Simulation summary

Task: estimate the HSE06 result for B(N)–N(B) in h-boron nitride (at the measured lattice, charge 0, C1 but nearly Cs symmetry).
Answer: minimum B-N bond distance at the defect in the 96-site cell with one k-point 1.334 Å